First-principles data

According to r2SCAN+rVV10, the removal of one surface atom as GeO(g) on Ge(111):Cl (1 ML Cl on the top Ge atoms) after adsorption of 0.8 O per nm² (lateral cell area of 1.25 nm²) (remark: not checked against measurements; a rebuilt layer, which a real surface needn't reach; an upper bound) has an energy of removal at the most favourable site found, using surface ligands where any are needed of 3.56 eV.